Simulation summary

When hafnium incorporated on the titanium sublattice in Ti₂WAl [Fm3̄m] (1 in every 16 substituted) is calculated with rev-vdW-DF2 (remark: doubtful: it includes the strain energy of another functional's geometry), the substitution energy E_sub is 0.39 eV.
When neutral interstitial selenium in In₃Se₂ [Fdd2] (supercell of 30 atoms, under indium-rich conditions) is calculated with N12 (remark: doubtful: it includes the strain energy of another functional's geometry), the E_f is 0.96 eV.
When Nb₄C₅ [I4/m] is calculated with PBEsol+SOC, the calculated VBM–CBM gap is 0.00 eV.
We ran r2SCAN on Ti₄Ru₆Bi₂SbAs [Cm] and found that its direction-averaged hole mass mh (harmonic mean) is 0.522 m₀ and its formation energy referenced to the R3m phases of Ti₂Ru₃BiSb and Ti₂Ru₃BiAs is 3.804 meV per atom.
We ran PBEsol on a (101̄0)-oriented K₅CuSb₂ surface [R3̄m] (slab thickness = 8.5 Å) and found that its work function φ is 2.48 eV.
When fluorine incorporated on the nitrogen sublattice (next to 3 Hf, 2 Ti and 1 Zr) in Hf₅ZrTi₂N₄ [P1] (1 in every 12 substituted) is calculated with HSE06, the average DOS within approximately ±0.4 eV of the Fermi level is 0.331 states/eV per atom.
When a neutral zinc vacancy in BeZnS₂ [I4̄2d] (relative to the pure elements, supercell of 32 atoms) is calculated with PBEsol (remark: doubtful), the E_f is 4.06 eV.
We ran PBEsol on a film, in (110) orientation, of LaAlGe (ca. 8 Å thick, outermost aluminum exchanged for gallium) and found that its work function φ is 3.59 eV.